Computed values

| Crystal | Symmetry | System | Theory | Result |
|---|---|---|---|---|
| CGeSi$_2$ | Cm | under biaxial strain of -1.5% in the (001) plane | PBEsol | density of states within about 0.4 eV of the Fermi level 0.179 states/eV per atom; energy relative to the unstrained cell 4.652 meV/atom; mean in-plane stress, positive in tension -2.985 GPa |
| GePt$_7$Si$_6$ | P4/mmm | - | BEEF-vdW | density of states within about 0.4 eV of the Fermi level 0.373 states/eV per atom |